{"formula": "Nb3HfO8", "sg": "Pmmm", "case": "under uniaxial strain of +2% in the [100] direction", "xc": "PET-OMAD-S (machine-learned potential)", "energy difference ΔE with respect to the unstrained lattice [meV per atom]": 3.110, "uniaxial normal stress (compression negative) [GPa]": 4.183}
{"formula": "Y3ScO6", "sg": "R-3", "case": "(10-10) plane strained biaxially by +0.75%", "xc": "DFT-r2SCAN", "theoretical direct band gap [eV]": 5.096}
{"formula": "FeGa6Ge2", "sg": "P-62m", "case": "on the lattice of FeAl6Ge2", "xc": "MACE-MPA-0 (machine-learned potential)", "second-order elastic constant C44 [GPa]": 17.85, "ν_VRH": 0.449, "longitudinal sound velocity vl (polycrystalline) [km/s]": 3.997, "polycrystalline shear wave velocity [km/s]": 1.216, "Debye characteristic temperature from elastic data [K]": 164.1}
{"formula": "InB2", "sg": "P6/mmm", "xc": "DFT (LDA)", "mean density of states in a window of roughly ±0.2 eV centred on EF [states/eV per atom]": 0.242, "average electron speed at the Fermi level [10⁵ m/s]": 13.15}
{"formula": "TaCoNi2", "sg": "Amm2", "xc": "DFT-r2SCAN", "formation energy per atom [eV atom⁻¹]": -0.26}
{"formula": "MgZn5SiO8", "sg": "Immm", "xc": "TM", "hole conductivity effective mass (directional harmonic mean) [m0]": 0.890}
{"formula": "SrBiFeNbO6", "sg": "R3", "xc": "DFT-PBEsol", "remark": "doubtful: the cell is unstable against strain in DFT", "bulk modulus B [GPa]": 106}
{"formula": "WMoRuNi", "sg": "Pmm2", "xc": "DFT-PBEsol", "formation energy per atom [eV atom⁻¹]": 0.04}
{"formula": "InGa2BP4", "sg": "R3m", "xc": "revM06", "theoretical direct band gap [eV]": 2.362}
{"formula": "Sc4Ir3", "sg": "R-3m", "xc": "DFT-HSE06", "average volume per atom [Å^3/atom]": 18.5}
{"formula": "In3Au2Co2Sb3", "sg": "P3m1", "xc": "DFT-PBEsol", "theoretical energy gap [eV]": 0.00}
{"formula": "Sc2Cu9Ga", "sg": "P4/mmm", "xc": "MACE-MPA-0 (machine-learned potential)", "remark": "without LO-TO splitting", "maximum zone-center phonon frequency (no LO-TO splitting) [cm-1]": 234}
{"formula": "ZnCl2", "case": "sheet, +1.5% biaxial strain in its plane", "xc": "DFT (LDA)", "theoretical direct band gap [eV]": 4.418}
{"formula": "TaMnPd6", "sg": "P4/mmm", "case": "at 15 GPa", "xc": "DFT-PBEsol", "mean density of states in a window of roughly ±0.2 eV centred on EF [states/eV per atom]": 0.314, "spin polarization near the Fermi level [%]": 30.89, "largest local spin magnetic moment μ_spin [μB]": 3.846, "MAE per atom (> 0 for easy axis) [meV per atom]": -0.002, "magnetocrystalline anisotropy energy per unit volume (positive values favor an easy axis) [MJ/m³]": -0.027, "orbital moment of the most magnetic element [μB]": 0.020}
{"formula": "Pb2GeCdTe4", "sg": "Cmmm", "xc": "DFT-HSE06", "theoretical energy gap [eV]": 0.00}
{"formula": "InB4N2P3", "sg": "R3m", "xc": "rev-vdW-DF2", "theoretical energy gap [eV]": 0.00}